{"compound": "A15 W", "system": "+1.5% (001) biaxial strain, out-of-plane dimension fixed", "method": "GGA-PBEsol", "remark": "without LO-TO splitting", "highest phonon wavenumber at q = 0 (without LO–TO splitting) [cm^-1]": 245}
{"compound": "LiNa3H4Se4", "space_group": "No. 1", "method": "PET-MAD-S 1.6+D3(BJ) (machine-learned potential)", "remark": "doubtful", "V/N [Å³ per atom]": 21.9}
{"compound": "cubic BAs", "space_group": "F-43m", "system": "+3% uniaxial strain along [001], other dimensions held", "method": "HISS", "theoretical min. direct gap [eV]": 4.373, "energy relative to the unstrained structure [meV/atom]": 11.66, "axial stress under uniaxial loading (tensile positive) [GPa]": 9.179, "measured": "unstrained BAs (F-43m): smallest direct gap = 4.12 eV (298 K, ellipsometry)"}
{"compound": "Ti2LiIO6", "space_group": "No. 146", "method": "HSE06 hybrid DFT", "theoretical energy band gap [eV]": 1.46}